Calculated properties

According to r²SCAN, a Zn atom (bonded to 4 O; 2.73 Å from the defect) at an O vacancy holding one H (charge -1; as H on metal; the missing O was bonded to 3 In and 1 Zn; nearest metals In at 1.7 Å, Zn at 1.7 Å, In at 2.1 Å, In at 2.5 Å and Ga at 3.6 Å) in amorphous InGaZnO4 (remark: not checked against measurements; a learned potential made the glass; it may ionize in a larger cell; metals trap two of the electrons, and in HSE06 such forms are almost never as stable as charge +1; without the cell's charged background, about 0.2 eV higher per unit of positive charge; with the core hole its sign may differ) has a Zn 1s binding energy shift without final-state effects, relative to the Zn average in the defect-free film of -0.40 eV and an initial-state Zn 1s core-level binding energy shift relative to the same atom in the defect-free structure of -0.04 eV.
At the r²SCAN level, a Zn atom (bonded to 4 O; 3.81 Å from the defect) at an O vacancy (charge +2; the missing O was bonded to 3 In and 1 Zn; nearest metals In at 2.0 Å, Zn at 2.4 Å, In at 2.5 Å, In at 2.6 Å and Zn at 3.2 Å) in amorphous In-Zn oxide (In:Zn = 2:1) (remark: not checked against measurements; a learned potential made the glass; without the cell's charged background, about 0.2 eV higher per unit of positive charge; with the core hole its sign may differ) shows a Zn 1s binding energy shift without final-state effects, relative to the Zn average in the defect-free film of 0.13 eV and an initial-state Zn 1s core-level binding energy shift relative to the same atom in the defect-free structure of -0.13 eV.